First-principles data

According to LDA, intermetallic HfZrTa2Nb2 in Cm (remark: doubtful: it includes the strain energy of another functional's geometry) has a ΔH_mix relative to HfTaNb (P3m1) and ZrTaNb (P3m1) of 0.858 meV per atom.